Crystal  Space group  Case  Theory  Calculated direct band gap [eV]  experiment
Ca₂TiPbO₆  Fm3̄m, No. 225  -  mBEEF  2.528  -
boron arsenide  R3̄m, No. 166  at the lattice parameters of BP  TASK  3.054  unstrained BAs (F-43m): smallest direct gap = 4.12 eV (298 K, ellipsometry)